{"formula": "Sc₂SbTe₅", "sg": "#139", "xc": "r2SCAN+rVV10", "net magnetization [μB/atom]": 0.0}
{"formula": "BaHgGe₂O₆", "sg": "#1", "xc": "DFT (r2SCAN)", "net magnetization [μB/atom]": 0.0}
{"formula": "Ti₄In₃B₂", "sg": "#6", "xc": "DFT (r2SCAN)", "net magnetization [μB/atom]": 0.0}
{"formula": "Ca₃Hf₂Ge", "sg": "#7", "xc": "DFT (r2SCAN)", "net magnetization [μB/atom]": 0.0}
{"formula": "NbGa4", "sg": "Im-3m", "xc": "DFT (r2SCAN)", "net magnetization [μB/atom]": 0.1}
{"formula": "MgSc₂ZrO₆", "sg": "#146", "xc": "r2SCANh", "net magnetization [μB/atom]": 0.0}
{"formula": "NaVTcO₅", "sg": "#15", "xc": "DFT (r2SCAN)", "net magnetization [μB/atom]": 0.0}
{"formula": "Fe3Co2Rh", "sg": "P4/mmm", "xc": "r2SCAN+rVV10", "net magnetization [μB/atom]": 2.3}
{"formula": "Li4MoO4", "sg": "Cmcm", "xc": "DFT (r2SCAN)", "net magnetization [μB/atom]": 0.0}
{"formula": "CaPtGa₂O₅", "sg": "#1", "xc": "DFT (r2SCAN)", "net magnetization [μB/atom]": 0.0}
{"formula": "FeVS₂Cl₂", "sg": "#9", "xc": "r2SCAN+D4", "net magnetization [μB/atom]": 0.0}
{"formula": "InMo₂N₃", "sg": "#194", "xc": "DFT (r2SCAN)", "net magnetization [μB/atom]": 0.0}
{"formula": "SrTa₃O₄", "sg": "#40", "xc": "DFT (r2SCAN)", "net magnetization [μB/atom]": 0.0}
{"formula": "HoOsIr2B", "sg": "P4/mmm", "xc": "DFT (r2SCAN)", "remark": "4f moments left out", "net magnetization [μB/atom]": 0.0}
{"formula": "SnRu₂Se₄", "sg": "#12", "xc": "r2SCAN+rVV10", "net magnetization [μB/atom]": 0.0}
{"formula": "MnCoAsF", "sg": "#25", "xc": "r2SCAN+rVV10", "remark": "the magnetic order is undecided", "net magnetization [μB/atom]": 0.1}
{"formula": "Cs3FeI5F", "sg": "Pc", "xc": "r2SCAN+U", "net magnetization [μB/atom]": 0.0}
{"formula": "DyZr₃N₂", "sg": "#12", "xc": "DFT (r2SCAN)", "remark": "4f moments left out", "net magnetization [μB/atom]": 0.0}
{"formula": "NbFe₂Rh₃", "sg": "#189", "xc": "DFT (r2SCAN)", "net magnetization [μB/atom]": 0.0}
{"formula": "ZnFeAuSe₃", "sg": "#29", "xc": "r2SCAN+rVV10", "net magnetization [μB/atom]": 0.0}
{"formula": "NaIn₂Bi", "sg": "#139", "xc": "r2SCAN+rVV10", "net magnetization [μB/atom]": 0.0}
{"formula": "YMnNi", "sg": "#74", "xc": "DFT (r2SCAN)", "net magnetization [μB/atom]": 1.1}
{"formula": "indium antimonate", "sg": "#65", "xc": "r2SCAN+rVV10", "net magnetization [μB/atom]": 0.0}
{"formula": "AgAu₂NpSe₆", "sg": "#12", "xc": "r2SCAN+rVV10", "remark": "the magnetic order is undecided", "net magnetization [μB/atom]": 0.0}